HfO₂ (amorphous, 6.7 surface F per nm²), surface Hf atom (bonded to 5 O and F, and to O of the adsorbate; 3.3 Å below the adsorbate-free surface's top heavy atom) beside reacted HCOOH (split into CHO2 (on Hf) and H (on O)), adsorption density 0.84 nm⁻²; r2SCAN ΔSCF on r2SCAN+rVV10 geometries (remark: its lab check passed, but had no case like this; one small patch, and a learned potential made the glass; the surface is metastable, as it has a lower form; its calibration, in a metal, may not carry over; other products may be lower; less sure for a transition metal in a compound); E_B(Hf 4f7/2) (adsorbate-free surface E_vac = 0, calibrated to one experimental line): 22.53 eV